DFT results

We ran transition-state theory on optB88-vdW//r²SCAN+rVV10 (no better than guessing on published processes) on the initial uptake of WF6 after the inhibitor aniline (100 Pa; a full layer wherever it stays) on bare TiN(100) versus amorphous SiO2 with 4.1 OH per nm² (precursor at 10 Pa) (remark: r2SCAN+rVV10 missed its lab check on sticking probabilities; first steps on ideal surfaces, not a film's selectivity; one patch of a glass that a learned potential made; the slab has a lower form; this approach missed its lab check on selectivity; uptake on TiN(100) is rough) and found that its log10 of the uptake rate on TiN(100) over that on SiO2 (250 °C) is -5.8, its log10 of the uptake rate on TiN(100) over that on SiO2 (400 °C) is -4.2 and its log10 of the uptake rate on TiN(100) over that on SiO2 (550 °C) is -3.2.